DFT results

PBEsol predicts that Na3Si5B3O16 (P63) (element: Na) has a binding energy of the most easily removed Na atom of 4.86 eV, a deinsertion voltage for the most easily removed sodium atom of 4.86 V, an effective volume of the most weakly bound Na atom of -3.0 Å³, a net magnetic moment of the cell with one Na atom removed relative to the pristine cell of 1 μB and a V_onset for Na extraction of 4.86 V.